DFT results

C_O-H complex near the amorphous Al₂O₃/bixbyite In₂O₃(001) interface, 0.4 Å into the amorphous Al2O3 from interface 1 by HISS (remark: one site in one model; one charge is only metastable; includes a wider rearrangement of the stack; the same calculation in HSE06 missed its lab check) => E(+3/+2) − EV in bixbyite In₂O₃ 3.57 eV